Simulation summary

Compound	Space group	Case	Method	Computed bandgap energy [eV]
HfTiTe6	Pm	-	HSE06+D3(BJ)	0.0
AgCuSb	F-43m	-4.5% biaxial strain in the (001) plane, other dimensions held	HSE06	0.0
In2Al3As3P2	Imm2	at 2 GPa	optB88-vdW	1.2
Ca2CdSe3	Immm	-	HISS	1.5